Ni2In-type Cu$_2$In
functional: DFT-r2SCAN
formation energy per atom: 0.06 eV atom⁻¹
measured: formation enthalpy -24 kJ/mol, or -0.0829 eV/atom (η)